{"formula": "InGaZnO4 with an amorphous structure", "case": "O atom (bonded to 1 Ga and 2 Zn; 2.84 Å from the defect) at interstitial H (charge -1; as H on metal; nearest metals Ga at 1.6 Å, In at 2.1 Å, In at 2.7 Å, Zn at 3.3 Å and In at 3.4 Å)", "xc": "LAK on r²SCAN geometries", "remark": "such values missed their lab check; a learned potential made the glass; usually not the lowest form at this charge", "¹⁷O quadrupole coupling constant (C_Q) [MHz]": 4.93}